{"formula": "KSrBiIBr", "sg": "P4/nmm", "xc": "r²SCAN", "width of the clear window above the lowest plasmon [eV]": 0.49, "width of the hyperbolic range of photon energy [eV]": 1.89, "chroma C*": 54, "lightness L*": 63, "redness a*": 30, "yellowness b*": 45}